Compound; System; Method; Remark; net Bader charge on the Cu atom [e]; Overall QTAIM (Bader) charge of the ligands [e]; Distance the Cu atom is displaced outwards [angstrom]; Shortest Cu–surface bond length [angstrom]; Number of remaining Cu–surface bonds
bare CuO(111); top Cu atom (originally bonded to 3 O) carrying 2 hfac (the surface has 2 H on its O atoms), 1.39 nm² cell; r2SCAN+rVV10; "a state may be metastable; crowded by its periodic images; r2SCAN+rVV10 distorts this crystal's cell"; 1.06; -1.61; 0.32; 1.93; 2